DFT results

Mg<sub>2</sub>PdO<sub>4</sub> in Imma was studied in r²SCAN, where its maximum phonon wavenumber equals 717 1/cm, its ω<sub>LO</sub>,max at Γ equals 717 1/cm, its average phonon frequency ⟨ω⟩ equals 409 1/cm, its Debye temperature θ<sub>D</sub> from the average phonon frequency equals 784 K, its largest phonon DOS gap equals 0 1/cm and its ZPE equals 76.0 meV per atom.
SnS2O6F2 in P21/c was studied in r2SCAN+rVV10, where its maximum phonon wavenumber equals 1357 1/cm, its ω<sub>LO</sub>,max at Γ equals 1357 1/cm, its average phonon frequency ⟨ω⟩ equals 468 1/cm, its Debye temperature θ<sub>D</sub> from the average phonon frequency equals 898 K, its largest phonon DOS gap equals 245 1/cm and its ZPE equals 87.1 meV per atom.